First-principles data

Hg₅SSe₄ [R3m], -1% uniaxial strain along [0001] by PET-MAD-S 1.6 (machine-learned potential) -> volume per atom 28.9 Å³ per atom
B₂CoFe [I-4m2] by SCAN -> D(E) averaged from about 0.2 eV below to about 0.2 eV above EF 0.293 states/eV per atom, spin polarization near EF -34.64 %, maximum local spin moment 2.007 Bohr magnetons
GeSi₄Sn [P3m1] by PBE -> wavenumber of the lowest-lying optical phonon at the Brillouin zone centre (negative if imaginary) 59.61 1/cm
AsIn₈P₇ [Fmm2] by PBEsol -> calculated electronic band gap 0.44 eV
OSSn₂, two-dimensional crystal, -1% biaxial strain in its plane by PET-MAD-S 1.6+D3(BJ) (machine-learned potential) -> strain energy per atom 1.059 meV per atom, average in-plane stress σ2D (+ tensile, − compressive) -0.427 N/m
CGeSiSn [Cm], +1.5% biaxial strain in the (100) plane, other dimensions held by PBE -> average nearest-neighbor distance ⟨dNN⟩ 2.097 Å, shortest Ge–X distance (X in the first shell) 2.342 Å, longest Ge–neighbour distance in the first coordination sphere 2.722 Å
BiBr₈Ta [P2/m] by PBE+D3(BJ) -> bulk modulus B 15 GPa
Hg2ZnSe3 [C2] by PBE -> volume per atom 27.2 Å³ per atom